r2SCAN+rVV10 run on C₁₈H₂₀N₂Se₂ (#2) finished: enthalpy of formation = 0.0 eV/atom